Calculations on the reaction Hf* + 4 F* + 4 SiCl4(g) → Hf vacancy + HfCl4(g) + 4 SiFCl3(g) at a top Hf atom (originally bonded to 6 F) on (-111)-oriented HfF4 surface (1.78 nm² cell) with r2SCAN+rVV10 (remark: this method missed its lab check on which materials etch) yield a ΔE_overall per atom removed of 1.55 eV.